{"compound": "Dy2FeCo2", "space_group": "Immm, no. 71", "method": "DFT (r2SCAN)", "shear modulus of elasticity [GPa]": 26, "elastic modulus (E) [GPa]": 72}
{"compound": "Mo2AlC MAX phase", "space_group": "P63/mmc", "method": "DFT (r2SCAN)", "shear modulus of elasticity [GPa]": 128, "elastic modulus (E) [GPa]": 319}
{"compound": "Hg7Cd24TcTe32", "space_group": "P-43m, no. 215", "method": "r²SCAN+rVV10", "shear modulus of elasticity [GPa]": 13, "elastic modulus (E) [GPa]": 36}
{"compound": "Na2GeO3", "space_group": "Cmc2_1, no. 36", "method": "r²SCAN+rVV10", "shear modulus of elasticity [GPa]": 30, "elastic modulus (E) [GPa]": 78}
{"compound": "NiAl35As36", "space_group": "P-3m1, no. 164", "method": "DFT (r2SCAN)", "shear modulus of elasticity [GPa]": 44, "elastic modulus (E) [GPa]": 115}
{"compound": "K3InSb2", "space_group": "Ibam, no. 72", "method": "r²SCAN+rVV10", "shear modulus of elasticity [GPa]": 7, "elastic modulus (E) [GPa]": 18}
{"compound": "AgGaSnSe4", "space_group": "I-4", "method": "r²SCAN+rVV10", "shear modulus of elasticity [GPa]": 16, "elastic modulus (E) [GPa]": 41}
{"compound": "Sr2AgO3", "space_group": "Immm, no. 71", "method": "DFT (r2SCAN)", "shear modulus of elasticity [GPa]": 51, "elastic modulus (E) [GPa]": 130}